Calculated properties

Gd2S3-type Sc$_{2}$O$_{3}$ | DFT-HSE06 | calculated band gap 4.0 eV [expt.: Sc2O3 (Ia-3): band gap = 5.7 eV]
ZnCuTiMg (#216) | DFT-r2SCAN | volume 15 Å³ per atom